formula, space group, system, theory, remark, result
Zr substituting for one Co atom at a depth of 0.9 Å in Co/Si-terminated CoSi(100), -, Zr shifts off the site during geometry optimization, RPBE on rescaled rev-vdW-DF2 geometries, "the same calculation in rev-vdW-DF2 missed its lab check on pure metals; run without spin, though it may be magnetic; a host atom moved far off its site", "E_seg (vs. equivalent site 4.3 Å deep, negative when this site is preferred) -2.85 eV"
single Pd-for-Si substitution 0.6 Å beneath the terminating Ni layer of δ-Ni2Si(100), -, indexed with b < a < c, r2SCAN+rVV10 on rescaled rev-vdW-DF2 geometries, the same calculation in rev-vdW-DF2 missed its lab check on pure metals, "E_seg (vs. equivalent site 3.5 Å deep, negative when this site is preferred) 0.00 eV"
substitutional Nb at a site 2.2 Å below the Ti(0001) surface, -, -, r2SCAN+rVV10 on rescaled rev-vdW-DF2 geometries, "the same calculation in rev-vdW-DF2 missed its lab check on pure metals; magnetic, but relaxed without spin; reference state: magnetic, but relaxed without spin", "E_seg (vs. equivalent site 4.5 Å deep, negative when this site is preferred) -0.01 eV"
HfN, Fm-3m, Pt on Hf's site at the coherent twin boundary through the cations on (111), RPBE on r2SCAN geometries, not checked against measurements; the reference site may not be converged; a lower structure may be missing, "E_seg at the site nearest the fault plane, negative for binding 0.198 eV; segregation energy on the site near the fault that is lowest in r2SCAN but not in this method, negative if bound 0.216 eV"